HSE06 ΔSCF on r2SCAN+rVV10 geometries run on hydroxylated α-cristobalite SiO2(101) (single silanols, 4.9 OH/nm²), Al atom (in C4H10AlO3; bonded to 2 C, and to 2 O of the surface) of the adsorbed product of the step O-AlEt2* + O3 → O-AlEt(CH2CH2-OOOH)* (earlier: AlEt3 monomer binds at O-H and loses Et as C2H6), coverage 0.61 per nm² (remark: its lab check passed, but had no case like this; its calibration, in a metal, may not carry over; the product may have lower forms) finished: binding energy E_b of the aluminum 2p3/2 level with respect to the vacuum level of the surface without adsorbates (calibrated to one measured line) = 79.01 eV
ωB97M-V/SMD//B3LYP-D4 run on the aqueous oxidation of the Ge-Ge bond of GeH3-GeH3 (a cluster model of germanium) by H2O2, 3 further explicit waters, etchant at 1 mol/L, one-step oxidation (remark: this method missed its lab check; ωB97M-V's barriers for Ge and SiGe are far above those from measured etch rates) finished: per-bond log10 TST rate (rate in s⁻¹) for 1 M etchant at T = 25 °C = -17.3, log_10 of the per-bond second-order Eyring rate constant (M⁻¹ s⁻¹) at 25 °C in the dilute limit = -17.3
HSE06 on r2SCAN geometries run on amorphous In-Ga-O with In:Ga = 3:1, Ga atom (bonded to 5 O; 3.72 Å from the defect) at an O vacancy (charge +2; the missing O was bonded to 3 In and 1 Ga; nearest metals In at 2.0 Å, In at 2.0 Å, Ga at 2.2 Å, In at 2.6 Å and Ga at 3.7 Å) (remark: such values missed their lab check; a learned potential made the glass) finished: ⁷¹Ga NMR quadrupolar coupling parameter C_Q = 5.5 MHz
LC-ωPBE-D3(BJ)/SMD//B3LYP-D4 run on Si-H bond cleavage in Si(OSiH3)(SiH3)2-H (cluster model of Si native oxide) by aqueous NH2O⁻, 3 further explicit waters, etchant at 1 mol/L, associative path (remark: this method missed its lab check) finished: ΔG at 25 °C from the separated reactants to the first transition state (Si–O bond formation with hydrogen transfer) = 14.4 kJ/mol, Gibbs free energy of the intermediate (adduct) relative to the separated reactants at 25 °C = -18.7 kJ/mol, ΔG_TS2 (Si-H breaking + H transfer, T = 25 °C, relative to the free reactants) = 48.0 kJ/mol, product-complex free energy at 25 °C, referenced to the free reactants = -70.2 kJ/mol
ωB97X-D3(BJ) run on reactant complex of the gas-phase insertion Si(CH3)3(N(CH3)2) + SiHCl → CH3N(CH3)Si(CH3)2SiHClCH3, singlet finished: ΔS(298 K, 1 bar) relative to separated reactants = -197.0 J/(mol K), r(N–Si) for the extra bond linking the two reactants = 2.02 Å, N-Si MBO (additional reactant–reactant bond) = 0.61, Hirshfeld fragment charge (first reactant) = 0.32 e
r2SCAN molecular dynamics run on aminated monoclinic HfO2(001), with 3.8 bridging NH2 and 3.8 bridging OH per nm², then modified (added HCl: 5.7 per nm²), recoil ejection of Cl from the surface, kick along the outward normal to the Cl atom, which has no covalent bonds to the surface and lies 0.08 Å below the highest atom, 1.06 nm² cell at 0 K, one trajectory after a recoil of 1.248 eV, the departing fragment being the kicked atoms with any ligands that hung on them, less any that have broken away (remark: may be off, as the trajectory didn't conserve energy well) finished: E_⊥ of the departing fragment at 221.8 fs = 0.22 eV
PBE0-D3(BJ)/SMD//B3LYP-D4 run on Si-N cleavage reaction in the SiN_x wet etch by aqueous H3PO4 (model cluster SiF3-NHSiH3), no further explicit waters, etchant at 1 mol/L, associative path (remark: this method missed its lab check; the change with temperature is unreliable; ωB97M-V's Si-N barriers are far below those from measured etch rates) finished: per-bond log10 TST rate (rate in s⁻¹) for 1 M etchant at T = 80 °C = 7.1, per-bond log10 TST rate (rate in s⁻¹) for 1 M etchant at T = 160 °C = 6.7
ωB97M-V/SMD//B3LYP-D4 run on aqueous cleavage of the B-O bond of B(OH)2-OPO(OH)2 (a cluster model of borophosphosilicate glass) by H3PO4, 3 further explicit waters, etchant at 1 mol/L, associative path (remark: this method missed its lab check; a lower path may exist) finished: ΔG‡ component at 25 °C from the electronic energy in vacuum = 1.0 kJ/mol, continuum solvation term of the activation Gibbs energy ΔG‡ at 25 °C = 19.4 kJ/mol, zero-point correction to the Gibbs free energy barrier at 25 °C = -0.6 kJ/mol, thermal enthalpy contribution to the Gibbs free energy of activation at 25 °C = -0.3 kJ/mol, entropic contribution (−TΔS‡) to the Gibbs free energy of activation at 25 °C = 0.2 kJ/mol
DD-PBE0 on HSE06 geometries run on ZrSiO4 (space group I41/amd), F on O's site next to a vacancy of Si, charge 0, spin 1/2, about Cs symmetry, nucleus: O with 1 O at 1.31 Å and 2 Zr at 2.17 to 2.84 Å, with the most spin, mean of 2 alike finished: ¹⁷O A_iso = -43.4 MHz, ¹⁷O dipolar hyperfine coupling T (A∥ = a_iso + 2T) = -87.1 MHz, ¹⁷O C_Q = -13.7 MHz, net spin within the atom's Voronoi cell = 0.500 electrons
r2SCAN+rVV10 run on theta-Al2O3 (-201) slab model (space group C2/m, 6 cation layers, no substrate), indexed on a 11.8 × 2.9 × 5.6 Å cell, 2×1 cell, with 4 H2O taken up on each face per 41 Å² cell (remark: this method missed its lab check) finished: surface energy (mean of both faces, relative to the crystal and free H2O at 0 K) = -0.81 J/m2, [E(slab + n H2O) − E(bare slab) − n E(H2O)]/n = -1.566 eV
r2SCAN+rVV10 run on initially bare Si0.5Ge0.5(100), with buckled dimers (p(2×2)), after adsorbing 6.5 HF per nm², 1.23 nm² cell (remark: a rebuilt layer, which a real surface needn't reach; one random arrangement of the alloy) finished: Q_Bader (mean, before modification) of surface Si that ends up bonded to 1 added H = 0.10 e, avg. Bader partial charge, surface Si carrying 1 added H, after modification = 0.86 e, mean interatomic distance along the retained back-bonds between surface Si bound to 1 newly introduced H and its Ge and Si neighbours, following modification = 2.377 Å
PBEsol on HSE06 geometries run on amorphous InGaZnO4 capped with amorphous Al2O3, W on Ga's site with added H (charge +4; 6.7 Å into the amorphous InGaZnO4 from the interface; nearest its centre are O at 1.0 Å, H at 1.9 Å and W at 1.9 Å) in a stack (remark: atoms' shifts narrowly missed their lab check; one small model of the interface; includes a wider rearrangement of the stack) finished: defect-induced initial-state ΔE_B(Zn 2p) for one atom at a distance of 4.0 Å from the defect center = 0.53 eV, defect-induced initial-state ΔE_B(O 1s) for one atom at a distance of 4.0 Å from the defect center = 0.59 eV, defect-induced initial-state ΔE_B(Zn 2p) for one atom at a distance of 4.2 Å from the defect center = 0.50 eV, defect-induced initial-state ΔE_B(In 3d) for one atom at a distance of 4.4 Å from the defect center = 0.29 eV, defect-induced initial-state ΔE_B(Zn 2p) for one atom at a distance of 4.7 Å from the defect center = 0.52 eV